La4SeO3 (Pm-3m); WC; density of states within about 0.4 eV of the Fermi level 0.515 states/eV per atom; energy of mixing from LaSe and LaO in the Fm-3m structure 374.7 meV/atom
Ti3N4 (I-43d), with the lattice vectors of Zr3N4; mBJ; calculated band gap 0.89 eV; vs measured: unstrained Ti3N4 (phase not stated): optical gap = 0.93 eV